First-principles data

formula  space group  system  functional  remark  result  experimental value
copper aluminum dioxide  R3m  -  SevenNet-l3i5 (machine-learned potential)  doubtful: the cell is unstable against strain in DFT  elastic constant C44 8.31 GPa  -
K4PBr  R-3m  on the lattice of K4PCl  PET-OMAD-S (machine-learned potential)  -  elastic constant C44 7.10 GPa  -
Ba2O6SnTa  P4/mmm  -  SevenNet-l3i5 (machine-learned potential)  -  elastic constant C44 62.14 GPa; Poisson's ratio (Hill average) 0.259; longitudinal speed of sound in a polycrystal 5.220 km/s; transverse speed of sound in a polycrystal 2.977 km/s; elastic Debye temperature 395.7 K  -
HgNaP  P63mc  -  r²SCAN+D3(BJ)  -  elastic constant C44 5.08 GPa; Poisson's ratio (Hill average) 0.310  -
Co4MoTi  R-3m  -  MACE-MPA-0 (machine-learned potential)  -  elastic constant C44 70.55 GPa; Poisson's ratio (Hill average) 0.309; longitudinal speed of sound in a polycrystal 5.770 km/s; transverse speed of sound in a polycrystal 3.035 km/s; elastic Debye temperature 436.9 K  -
AlInO3  R32  -  MACE-MPA-0+D3(BJ) (machine-learned potential)  -  elastic constant C44 84.22 GPa; Poisson's ratio (Hill average) 0.300; longitudinal speed of sound in a polycrystal 7.283 km/s; transverse speed of sound in a polycrystal 3.892 km/s; elastic Debye temperature 588.3 K  -
Al2Ga3InP6  R3  -  PET-MAD-S 1.6+D3(BJ) (machine-learned potential)  -  elastic constant C44 36.97 GPa  -
Ni2Pd  P-6m2  -  EAM (force field)  -  elastic constant C44 38.48 GPa; Poisson's ratio (Hill average) 0.338; longitudinal speed of sound in a polycrystal 4.542 km/s; transverse speed of sound in a polycrystal 2.247 km/s; elastic Debye temperature 323.2 K  -
NbO8Si2Zr  I-4m2  -  SevenNet-l3i5 (machine-learned potential)  -  elastic constant C44 89.49 GPa; Poisson's ratio (Hill average) 0.322; longitudinal speed of sound in a polycrystal 8.333 km/s; transverse speed of sound in a polycrystal 4.273 km/s; elastic Debye temperature 639.4 K  -
Hg4SSeTe2  R3m  -  Stillinger-Weber (force field)  -  elastic constant C44 15.23 GPa; Poisson's ratio (Hill average) 0.350; longitudinal speed of sound in a polycrystal 2.945 km/s; transverse speed of sound in a polycrystal 1.415 km/s; elastic Debye temperature 152.5 K  -
C2InV  R3m  -  PET-OMat-S (machine-learned potential)  -  elastic constant C44 28.56 GPa; Poisson's ratio (Hill average) 0.360; longitudinal speed of sound in a polycrystal 5.795 km/s; transverse speed of sound in a polycrystal 2.707 km/s; elastic Debye temperature 375.4 K  -
MoN2Ta  P4/mmm  -  PET-OMAD-S (machine-learned potential)  -  elastic constant C44 47.53 GPa; Poisson's ratio (Hill average) 0.370; longitudinal speed of sound in a polycrystal 6.064 km/s; transverse speed of sound in a polycrystal 2.752 km/s; elastic Debye temperature 425.7 K  -
SiGe  P-3m1  -  DFT-LDA  -  elastic constant C44 47.31 GPa  -
Ga4TeSeS2  P3m1  -  SevenNet-l3i5+D3(BJ) (machine-learned potential)  -  elastic constant C44 4.54 GPa  -
InGa2Sb3  P3m1  -  DFT-LDA  doubtful  elastic constant C44 25.25 GPa; Poisson's ratio (Hill average) 0.278; Vickers hardness (empirical estimate) 4.061 GPa; longitudinal speed of sound in a polycrystal 3.899 km/s; transverse speed of sound in a polycrystal 2.161 km/s; elastic Debye temperature 231.2 K  -
Cd4S3Te  R-3m  -  PET-OMAD-S (machine-learned potential)  -  elastic constant C44 35.72 GPa; Poisson's ratio (Hill average) 0.319; longitudinal speed of sound in a polycrystal 4.110 km/s; transverse speed of sound in a polycrystal 2.121 km/s; elastic Debye temperature 254.7 K  -
B2 cobalt monoaluminide  Pm-3m  -  DFT-LDA  -  elastic constant C44 157.3 GPa  -
O2SbTl  P4mm  -  MACE-MPA-0+D3(BJ) (machine-learned potential)  -  elastic constant C44 13.63 GPa; Poisson's ratio (Hill average) 0.269  -
disilver tungstate  Fd-3m  -  GGA-PBEsol  -  elastic constant C44 10.19 GPa  -
L10 titanium monoaluminide  -  -  EAM (force field)  -  elastic constant C44 27.49 GPa; Poisson's ratio (Hill average) 0.355; longitudinal speed of sound in a polycrystal 5.293 km/s; transverse speed of sound in a polycrystal 2.511 km/s; elastic Debye temperature 324.7 K  TiAl (γ, P4/mmm): Poisson's ratio = 0.238
FeMnNiPt  P4mm  -  MACE-MPA-0 (machine-learned potential)  -  elastic constant C44 115.4 GPa  -
GeS3Sn2  P-3m1  -  MACE-MPA-0 (machine-learned potential)  -  elastic constant C44 38.28 GPa; Poisson's ratio (Hill average) 0.330; longitudinal speed of sound in a polycrystal 4.439 km/s; transverse speed of sound in a polycrystal 2.237 km/s; elastic Debye temperature 261.1 K  -
BiSbSeTe2  R3m  -  PBE+D3(BJ)  -  elastic constant C44 31.71 GPa  -